PBEsol run on CdLi2SiTe4 [I-42m] finished: shear modulus (Hill average) = 10.40 GPa, Young's modulus (Hill average) = 27.94 GPa, elastic constant C11 = 43.33 GPa, elastic constant C12 = 29.41 GPa, elastic constant C13 = 22.59 GPa
PBEsol run on α-anhydrous magnesium sulfate, under 7.5 GPa finished: shear modulus (Hill average) = 63.60 GPa, Young's modulus (Hill average) = 159.2 GPa, Poisson's ratio (Hill average) = 0.252, longitudinal speed of sound in a polycrystal = 7.652 km/s, transverse speed of sound in a polycrystal = 4.407 km/s